Simulation summary

Ag on Pt(110) in pseudomorphic registry by RPBE (remark: the same calculation in r2SCAN+rVV10 missed its lab check on wetting) => energy per atom to add monolayer 1 from the unstrained bulk metal (negative if it wets) -0.55 eV, energy per atom to add monolayer 2 from the unstrained bulk metal 0.01 eV, energy per atom to add monolayer 3 from the unstrained bulk metal -0.02 eV, change in surface energy from the first monolayer, against the bulk metal -0.78 J/m², binding energy per atom of the first monolayer against free atoms (positive if bound) 2.56 eV, energy per atom to bury the first monolayer under the substrate's top layer 0.71 eV
Mo on Au(111) in pseudomorphic registry by rev-vdW-DF2 (remark: the same calculation in r2SCAN+rVV10 missed its lab check on wetting) => energy per atom to add monolayer 1 from the unstrained bulk metal (negative if it wets) 1.58 eV, energy per atom to add monolayer 2 from the unstrained bulk metal -0.23 eV, energy per atom to add monolayer 3 from the unstrained bulk metal 0.46 eV, change in surface energy from the first monolayer, against the bulk metal 3.42 J/m², binding energy per atom of the first monolayer against free atoms (positive if bound) 5.18 eV, energy per atom to bury the first monolayer under the substrate's top layer -0.83 eV
Ti on Ir(110) in pseudomorphic registry by RPBE (remark: the same calculation in r2SCAN+rVV10 missed its lab check on wetting) => energy per atom to add monolayer 1 from the unstrained bulk metal (negative if it wets) -1.71 eV, energy per atom to add monolayer 2 from the unstrained bulk metal 0.36 eV, energy per atom to add monolayer 3 from the unstrained bulk metal -0.04 eV, change in surface energy from the first monolayer, against the bulk metal -2.56 J/m², binding energy per atom of the first monolayer against free atoms (positive if bound) 6.52 eV, energy per atom to bury the first monolayer under the substrate's top layer -0.36 eV
pseudomorphic Nb on clean MgO(100) by r²SCAN+rVV10 (remark: this method missed its lab check on wetting) => energy per atom to add monolayer 1 from the unstrained bulk metal (negative if it wets) 2.11 eV, energy per atom to add monolayer 2 from the unstrained bulk metal -0.04 eV, energy per atom to add monolayer 3 from the unstrained bulk metal 0.29 eV, change in surface energy from the first monolayer, against the bulk metal 3.85 J/m², binding energy per atom of the first monolayer against free atoms (positive if bound) 4.65 eV
V on Al(110) in pseudomorphic registry by rev-vdW-DF2 (remark: the same calculation in r2SCAN+rVV10 missed its lab check on wetting) => energy per atom to add monolayer 1 from the unstrained bulk metal (negative if it wets) 1.07 eV, energy per atom to add monolayer 2 from the unstrained bulk metal 0.40 eV, energy per atom to add monolayer 3 from the unstrained bulk metal -0.36 eV, change in surface energy from the first monolayer, against the bulk metal 1.48 J/m², energy per atom to bury the first monolayer under the substrate's top layer -1.20 eV
pseudomorphic Ti on Fe(100) by r²SCAN+rVV10 (remark: this method missed its lab check on wetting) => energy per atom to add monolayer 1 from the unstrained bulk metal (negative if it wets) -0.39 eV, energy per atom to add monolayer 2 from the unstrained bulk metal 0.02 eV, energy per atom to add monolayer 3 from the unstrained bulk metal 0.08 eV, change in surface energy from the first monolayer, against the bulk metal -0.76 J/m², binding energy per atom of the first monolayer against free atoms (positive if bound) 5.26 eV, energy per atom to bury the first monolayer under the substrate's top layer 0.27 eV
Pb on Mo(100) in pseudomorphic registry by PBEsol (remark: the same calculation in r2SCAN+rVV10 missed its lab check on wetting) => energy per atom to add monolayer 1 from the unstrained bulk metal (negative if it wets) -1.17 eV, energy per atom to add monolayer 2 from the unstrained bulk metal 0.04 eV, change in surface energy from the first monolayer, against the bulk metal -1.92 J/m², energy per atom to bury the first monolayer under the substrate's top layer 3.52 eV
Os on Pd(111) in pseudomorphic registry by rev-vdW-DF2 (remark: the same calculation in r2SCAN+rVV10 missed its lab check on wetting) => energy per atom to add monolayer 1 from the unstrained bulk metal (negative if it wets) 1.05 eV, energy per atom to add monolayer 2 from the unstrained bulk metal -0.29 eV, energy per atom to add monolayer 3 from the unstrained bulk metal -0.01 eV, change in surface energy from the first monolayer, against the bulk metal 2.54 J/m², binding energy per atom of the first monolayer against free atoms (positive if bound) 7.66 eV, energy per atom to bury the first monolayer under the substrate's top layer -0.62 eV
Ru on V(100) in pseudomorphic registry by PBEsol (remark: the same calculation in r2SCAN+rVV10 missed its lab check on wetting) => energy per atom to add monolayer 1 from the unstrained bulk metal (negative if it wets) -0.67 eV, energy per atom to add monolayer 2 from the unstrained bulk metal 1.08 eV, energy per atom to add monolayer 3 from the unstrained bulk metal 0.24 eV, change in surface energy from the first monolayer, against the bulk metal -1.22 J/m², binding energy per atom of the first monolayer against free atoms (positive if bound) 8.44 eV, energy per atom to bury the first monolayer under the substrate's top layer 0.06 eV
Zn on Zr(0001) in pseudomorphic registry by rev-vdW-DF2 (remark: the same calculation in r2SCAN+rVV10 missed its lab check on wetting) => energy per atom to add monolayer 1 from the unstrained bulk metal (negative if it wets) -0.32 eV, energy per atom to add monolayer 2 from the unstrained bulk metal 0.00 eV, energy per atom to add monolayer 3 from the unstrained bulk metal 0.01 eV, change in surface energy from the first monolayer, against the bulk metal -0.57 J/m², binding energy per atom of the first monolayer against free atoms (positive if bound) 1.42 eV, energy per atom to bury the first monolayer under the substrate's top layer 0.34 eV
pseudomorphic V on clean TiN(100) by PBEsol (remark: the same calculation in r2SCAN+rVV10 missed its lab check on wetting) => energy per atom to add monolayer 1 from the unstrained bulk metal (negative if it wets) 1.16 eV, energy per atom to add monolayer 2 from the unstrained bulk metal -0.52 eV, energy per atom to add monolayer 3 from the unstrained bulk metal -0.23 eV, change in surface energy from the first monolayer, against the bulk metal 2.09 J/m²
pseudomorphic Au on monolayer WS2 by rev-vdW-DF2 (remark: the same calculation in r2SCAN+rVV10 missed its lab check on wetting) => energy per atom to add monolayer 1 from the unstrained bulk metal (negative if it wets) 1.01 eV, energy per atom to add monolayer 2 from the unstrained bulk metal 0.16 eV, energy per atom to add monolayer 3 from the unstrained bulk metal -0.04 eV, change in surface energy from the first monolayer, against the bulk metal 1.86 J/m², binding energy per atom of the first monolayer against free atoms (positive if bound) 2.36 eV
pseudomorphic Fe on Rh(100) by PBEsol (remark: the same calculation in r2SCAN+rVV10 missed its lab check on wetting) => energy per atom to add monolayer 1 from the unstrained bulk metal (negative if it wets) 0.12 eV, energy per atom to add monolayer 2 from the unstrained bulk metal 0.09 eV, energy per atom to add monolayer 3 from the unstrained bulk metal 0.02 eV, change in surface energy from the first monolayer, against the bulk metal 0.26 J/m², binding energy per atom of the first monolayer against free atoms (positive if bound) 5.54 eV, energy per atom to bury the first monolayer under the substrate's top layer -0.26 eV
pseudomorphic Zn on Ag(100) by RPBE (remark: the same calculation in r2SCAN+rVV10 missed its lab check on wetting) => energy per atom to add monolayer 1 from the unstrained bulk metal (negative if it wets) 0.05 eV, energy per atom to add monolayer 2 from the unstrained bulk metal -0.02 eV, energy per atom to add monolayer 3 from the unstrained bulk metal 0.03 eV, change in surface energy from the first monolayer, against the bulk metal 0.10 J/m², binding energy per atom of the first monolayer against free atoms (positive if bound) 0.69 eV, energy per atom to bury the first monolayer under the substrate's top layer -0.18 eV
Nb on W(100) in pseudomorphic registry by PBEsol (remark: the same calculation in r2SCAN+rVV10 missed its lab check on wetting) => energy per atom to add monolayer 1 from the unstrained bulk metal (negative if it wets) -0.88 eV, energy per atom to add monolayer 2 from the unstrained bulk metal -0.03 eV, energy per atom to add monolayer 3 from the unstrained bulk metal -0.10 eV, change in surface energy from the first monolayer, against the bulk metal -1.41 J/m², energy per atom to bury the first monolayer under the substrate's top layer 0.91 eV
W on Ir(110) in pseudomorphic registry by PBEsol (remark: the same calculation in r2SCAN+rVV10 missed its lab check on wetting) => energy per atom to add monolayer 1 from the unstrained bulk metal (negative if it wets) -0.11 eV, energy per atom to add monolayer 2 from the unstrained bulk metal 0.49 eV, energy per atom to add monolayer 3 from the unstrained bulk metal 0.29 eV, change in surface energy from the first monolayer, against the bulk metal -0.17 J/m², binding energy per atom of the first monolayer against free atoms (positive if bound) 9.25 eV, energy per atom to bury the first monolayer under the substrate's top layer -0.70 eV
Ni on V(110) in pseudomorphic registry by rev-vdW-DF2 (remark: the same calculation in r2SCAN+rVV10 missed its lab check on wetting) => energy per atom to add monolayer 1 from the unstrained bulk metal (negative if it wets) -0.47 eV, energy per atom to add monolayer 2 from the unstrained bulk metal 0.32 eV, energy per atom to add monolayer 3 from the unstrained bulk metal 0.16 eV, change in surface energy from the first monolayer, against the bulk metal -1.21 J/m², energy per atom to bury the first monolayer under the substrate's top layer 0.45 eV
pseudomorphic Ru on TiN(111) with a full monolayer of O on the next N sites by r²SCAN+rVV10 (remark: this method missed its lab check on wetting; an idealized termination) => energy per atom to add monolayer 1 from the unstrained bulk metal (negative if it wets) 2.78 eV, energy per atom to add monolayer 2 from the unstrained bulk metal -0.01 eV, energy per atom to add monolayer 3 from the unstrained bulk metal 0.34 eV, change in surface energy from the first monolayer, against the bulk metal 5.77 J/m², binding energy per atom of the first monolayer against free atoms (positive if bound) 3.89 eV
pseudomorphic Hf on TiN(111), with a full layer of O in the places of the next N by rev-vdW-DF2 (remark: the same calculation in r2SCAN+rVV10 missed its lab check on wetting; an idealized termination) => energy per atom to add monolayer 1 from the unstrained bulk metal (negative if it wets) 0.59 eV, energy per atom to add monolayer 2 from the unstrained bulk metal -0.16 eV, energy per atom to add monolayer 3 from the unstrained bulk metal 0.16 eV, change in surface energy from the first monolayer, against the bulk metal 1.22 J/m², binding energy per atom of the first monolayer against free atoms (positive if bound) 5.89 eV
Ru on Cu(110) in pseudomorphic registry by rev-vdW-DF2 (remark: the same calculation in r2SCAN+rVV10 missed its lab check on wetting) => energy per atom to add monolayer 1 from the unstrained bulk metal (negative if it wets) 1.48 eV, energy per atom to add monolayer 2 from the unstrained bulk metal -0.14 eV, energy per atom to add monolayer 3 from the unstrained bulk metal 0.51 eV, change in surface energy from the first monolayer, against the bulk metal 2.58 J/m², binding energy per atom of the first monolayer against free atoms (positive if bound) 5.68 eV, energy per atom to bury the first monolayer under the substrate's top layer -0.61 eV
Ag on W(100) in pseudomorphic registry by PBEsol (remark: the same calculation in r2SCAN+rVV10 missed its lab check on wetting) => energy per atom to add monolayer 1 from the unstrained bulk metal (negative if it wets) -0.57 eV, energy per atom to add monolayer 2 from the unstrained bulk metal -0.06 eV, energy per atom to add monolayer 3 from the unstrained bulk metal 0.02 eV, change in surface energy from the first monolayer, against the bulk metal -0.91 J/m², binding energy per atom of the first monolayer against free atoms (positive if bound) 3.66 eV, energy per atom to bury the first monolayer under the substrate's top layer 3.19 eV
pseudomorphic Re on Ta(100) by PBEsol (remark: the same calculation in r2SCAN+rVV10 missed its lab check on wetting) => energy per atom to add monolayer 1 from the unstrained bulk metal (negative if it wets) 0.25 eV, energy per atom to add monolayer 2 from the unstrained bulk metal 0.38 eV, energy per atom to add monolayer 3 from the unstrained bulk metal 0.16 eV, change in surface energy from the first monolayer, against the bulk metal 0.37 J/m², binding energy per atom of the first monolayer against free atoms (positive if bound) 8.54 eV, energy per atom to bury the first monolayer under the substrate's top layer -0.69 eV
Ir on Os(0001) in pseudomorphic registry by rev-vdW-DF2 (remark: the same calculation in r2SCAN+rVV10 missed its lab check on wetting) => energy per atom to add monolayer 1 from the unstrained bulk metal (negative if it wets) -0.34 eV, energy per atom to add monolayer 2 from the unstrained bulk metal 0.06 eV, energy per atom to add monolayer 3 from the unstrained bulk metal 0.06 eV, change in surface energy from the first monolayer, against the bulk metal -0.83 J/m², binding energy per atom of the first monolayer against free atoms (positive if bound) 8.05 eV, energy per atom to bury the first monolayer under the substrate's top layer 0.48 eV
pseudomorphic Au on bare TaC(100) by RPBE (remark: the same calculation in r2SCAN+rVV10 missed its lab check on wetting) => energy per atom to add monolayer 1 from the unstrained bulk metal (negative if it wets) 0.32 eV, energy per atom to add monolayer 2 from the unstrained bulk metal 0.00 eV, energy per atom to add monolayer 3 from the unstrained bulk metal -0.05 eV, change in surface energy from the first monolayer, against the bulk metal 0.52 J/m², binding energy per atom of the first monolayer against free atoms (positive if bound) 2.13 eV